crystal, space group, system, theory, remark, result
Sr2LuSbO6, P21/c, -, "a calculation of effective masses (r2SCAN on HSE06's structure, without spin-orbit coupling)", -, depth of the highest opposite-spin valence state below the valence band maximum 0.00 eV
Ge3Se2Br2, P21, start: r²SCAN, GW (G0W0@r2SCAN), -, theoretical bandgap energy 1.6 eV
TiHf6Ba7O21, R-3, -, r2SCAN meta-GGA, -, enthalpy of formation -3.6 eV/atom
OsLi2Si, F-43m, -, r2SCAN meta-GGA, -, enthalpy of formation -0.2 eV/atom
Be3RaO4, P-62c, -, r2SCAN meta-GGA, -, "m*_DOS,e 0.43 m_0; lightest principal electron mass 0.38 m_0; heaviest principal electron mass 0.57 m_0; interband spacing to the next-higher band at the electron band edge 0.46 eV; density of states effective mass of holes m_dh 2.33 m_0; hole effective mass in the lightest direction 1.18 m_0"
Ir2NiW(110) surface, Cmcm, non-spin-polarized, DFT (PBEsol), -, surface energy γ 2.9 J/m^2
CdSiB2O6, R-3, -, r2SCAN meta-GGA, -, static dielectric constant κ 9
AlWSc2C2, P63/mmc, -, r2SCAN meta-GGA, -, enthalpy of formation -0.5 eV/atom
tin selenohypodiphosphate, R-3, -, r2SCAN+rVV10, -, average in-plane hole effective mass 0.44 m_0
PbCa2H2, I4/mmm, -, r2SCAN meta-GGA, -, theoretical density 4.93 g/cc; energy above the lowest-energy combination of other phases -40 meV per atom; cohesive energy 3.04 eV/atom; density of states at the Fermi level 0.11 per eV per atom
LiSbSe2, R-3m, -, "r2SCAN, of the electrons alone, at long wavelengths", -, real part of the refractive index 3.519; refractive index anisotropy (Δn) 0.848
Heusler BiPd2Dy, -, compare: mixture, DFT-LDA, 4f levels left out, LDA equilibrium volume 19.22 Å^3/atom; formation energy in the local density approximation -0.767 eV/atom
PbBa7Cl16, Fm-3m, -, DFT (PBEsol), -, net magnetic moment μ 0.0 μB/atom
AlAgH4, I-4, -, r2SCAN meta-GGA, -, enthalpy of formation 0.1 eV/atom
LiTaB2O6, R-3, -, r2SCAN meta-GGA, -, atomic volume 10 Å^3/atom
CdMgCaBr6, P312, -, HSE06 hybrid DFT, -, theoretical min. direct gap 4.61 eV